Computed values

PBE predicts that the (111) cubic CeSn$_{3}$ surface (space group Pm-3m, cubic) (8.2 Å film) has a work function φ of 3.86 eV.
revPBE predicts that Mg3CdZn2O6 (space group P3m1) has a calculated largest eigenvalue gap in the neighborhood of the Fermi level of 0.923 eV and a calculated energy separation between the highest filled and lowest empty states of 0.923 eV.
HSE06@PBE gives the (001) rock-salt AgCl surface (space group Fm-3m, cubic) (13.6 Å film) an EA of 4.14 eV. In experiments on AgCl (Fm-3m), the electron affinity is 3 eV.
PBE gives the neutral antimony self-interstitial (Sb$_\text{i}$) in orthorhombic GaAl$_{3}$Sb$_{2}$As$_{2}$ (space group Amm2, orthorhombic) (32-atom cell, from the pure elements) (remark: doubtful: it includes the strain energy of another functional's geometry) a ΔE$_{f}$ of 3.74 eV.
PBE predicts that the (110) cubic KBH$_{4}$ surface (space group F-43m, cubic) (7.1 Å film) has a surface formation energy of 0.21 J/m2.
PBE gives the (11-20) trigonal Be$_{2}$BiI surface (space group P3m1, trigonal) (6.2 Å film) (remark: doubtful: it includes the strain energy of another functional's geometry) a surface formation energy of -0.17 J/m2.
PBE gives the (100) tetragonal LaFeSi surface (space group P4/nmm, tetragonal) (6.1 Å film) (remark: doubtful) an electronic DOS in a window of about ±0.2 eV centered on the Fermi energy of 1.186 states/eV per atom.
PBE+D3(BJ) predicts that Td-WTe$_{2}$ has a V/N of 24.8 Å^3/atom.
PBE gives neutral interstitial copper (Cu$_\text{i}$) in cubic CaF$_{2}$ (space group Fm-3m, cubic) (24-atom cell) a total magnetization of the cell of 1 μ_B and a max. atomic spin moment m$_{s}$ of 0.403 μ_B.
PBE gives a film, in (001) orientation, of SiO$_{2}$ (about 9 Å thick, with Se for the outermost O) a calculated smallest direct gap of 2.473 eV.
PBEsol gives Ge substituting for As in NaMgAs (space group P4/nmm) (1 in 8) (remark: doubtful: it includes the strain energy of another functional's geometry) a substitutional energy of 1.82 eV.
LDA predicts that the (100) surface of GeSi5 (space group Imm2) (3.9 Å film, hydrogen-capped) has an EA of 3.22 eV.
PBE predicts that a (100) film of HfO2 (about 8 Å thick, with Se for the outermost O) has an IP of 5.64 eV.
PBE predicts that orthorhombic FeCoB$_{2}$ (space group Pmc2$_{1}$, orthorhombic) has a V/N of 7.8 Å^3/atom.
PET-MAD-S 1.6 (machine-learned potential) gives germanium substituting for phosphorus (Ge$_\text{P}$) in rhombohedral InAlPSb (space group R3m, rhombohedral) (1 in 7) a substitutional energy of 1.20 eV.
HSE06@PBE gives the (010) monoclinic GeSiN$_{2}$O surface (space group Cc, monoclinic) (5.7 Å film) a calculated VBM–CBM gap of 3.28 eV.